DFT results

[r²SCAN+rVV10] YScTe2 in R-3m: Bader volume averaged over Y sites = 17.1 Å^3, Bader volume averaged over Sc sites = 12.8 Å^3, Bader volume averaged over Te sites = 39.1 Å^3
[HSE06] Rb2AcPuS4 in No. 10: calculated energy gap = 2.43 eV
[r²SCAN+rVV10] NaMg2(SO3)2(OH)·H2O in No. 2: B/G = 1.88, longitudinal elastic wave velocity (vl) = 5.83 km s⁻¹, shear-wave speed cs = 3.25 km s⁻¹, Debye velocity = 3.62 km s⁻¹, Debye temperature TD = 487 K, minimum phonon thermal conductivity = 1.4 W m⁻¹ K⁻¹
[r²SCAN] Sr2Au3Ge5 in No. 72: E_form = -0.46 eV per atom
[r²SCAN] Y2Au8Ga in No. 71: ρλ along the worst axis = 20.1 ×10⁻¹⁶ Ω m²
[r²SCAN+U+rVV10] Cr3TeI6Br in No. 156: volume = 31.6 Å3/atom
[r²SCAN] Ba6RhAu2S in No. 146: bulk elastic modulus = 25 GPa
[r²SCAN] Sc2PTe in No. 160: volume = 21.9 Å3/atom
[r²SCAN+rVV10 shifted to the HSE06 gap] Cs2CdBr4 in No. 62: long-wavelength refractive index = 1.74, high-frequency dielectric constant ε∞ = 3.02, real refractive index (589 nm) = 1.77, optical birefringence (λ → ∞) = 0.030, birefringence at a wavelength of 589 nm = 0.033, Abbe's number = 31
[r²SCAN+rVV10] TlBrF2 in No. 12: n(F 2p) per atom summed over filled states = 5.6, mean energy of the filled fluorine 2p states measured from the valence band edge = -2.54 eV
[r²SCAN+rVV10] C18H12ClCu2N4O2 in Ama2: abs(CQ) for Cl = 9.86 MHz, highest nuclear quadrupole resonance frequency of chlorine = 4.95 MHz
[r²SCAN] La3Ga2Sn3 in No. 63: reflectivity for light of wavelength 450 nm = 49 %, reflectivity for light of wavelength 550 nm = 53 %, reflectivity for light of wavelength 633 nm = 54 %, reflectivity for light of wavelength 650 nm = 53 %
[r²SCAN+rVV10] Ca9Sb3N2 in No. 164: electronic density of states at the Fermi level N(EF) = 0.20 per eV per atom
[r²SCAN] SrMnCuAs2 in No. 119: elastic constant C11 = 124 GPa, elastic constant C12 = 26.7 GPa, elastic constant C13 = 43.6 GPa, elastic constant C33 = 71.6 GPa, elastic constant C44 = 19.7 GPa, elastic constant C66 = 30.7 GPa
[r²SCAN+rVV10] C8H15N3S in P-1: me* (DOS) = 3.0 mₑ, conduction band effective density of states Nc at 300 K = 1.3e+20 cm⁻³, gap to the next-higher conduction band = 0.31 eV, valence-band hole effective mass = 2.6 mₑ, mdh* = 4.4 mₑ, effective density of states in the valence band at 300 K = 2.3e+20 cm⁻³
[r²SCAN+U] Ag3Ni3TeO8 in No. 12: Bader volume averaged over Ag sites = 21.0 Å^3, Bader volume averaged over Ni sites = 8.6 Å^3, Bader volume averaged over Te sites = 8.6 Å^3, Bader volume averaged over O sites = 12.2 Å^3
[r²SCAN] CuZnSn in No. 216: Bader volume averaged over Cu sites = 15.3 Å^3, Bader volume averaged over Zn sites = 15.5 Å^3, Bader volume averaged over Sn sites = 23.2 Å^3
[r²SCAN] HfCu4Ag in No. 216: unscreened Drude plasma energy = 4.41 eV, energy of the lowest plasmon mode = 10.19 eV, plasmonic figure of merit −ε′/ε″ at 633 nm = 0.50, absorptance averaged over the solar spectrum in the opaque limit = 39 %, luminous transmittance T_lum for a 10 nm thin film = 24 %, mean imaginary part of the interband dielectric function from 800 to 2500 nm = 38
[r²SCAN] AgAuZn in P63/mmc: shortest Au–Zn bond length = 2.59 Å, nearest-neighbour Ag–Ag distance = 2.81 Å
[r²SCAN] SrAl2Sb2O7 in R32: r2SCAN Eg w/o SOC = 3.73 eV
[r²SCAN] Sc3TaN4 in No. 65: main component Vzz of the EFG tensor at Ta = -5.79 ×10²¹ V/m², EFG asymmetry parameter η at the Ta site = 0.91, abs(CQ) for Ta = 444 MHz, highest nuclear quadrupole resonance frequency of tantalum = 86.6 MHz
[r²SCAN+rVV10] V2TeSe3 in No. 187: total DOS at the Fermi energy calculated with SOC = 0.11 per eV per atom
[r²SCAN] La4CuZn3 in No. 123: hyperbolic bandwidth = 0.00 eV, mean imaginary part of the interband dielectric function from 800 to 2500 nm = 30
[r²SCAN+rVV10] ScSbTe in I4/mmm: bare plasma frequency ωpl = 3.40 eV, Fermi-surface rms average of vF = 9.61 ×10⁵ m/s, λ × ρ0 = 48.0 ×10⁻¹⁶ Ω m², minimum unscreened plasma frequency = 0.70 eV, Drude plasma energy (maximum over directions) = 4.13 eV, resistivity × MFP along the best axis = 33.2 ×10⁻¹⁶ Ω m²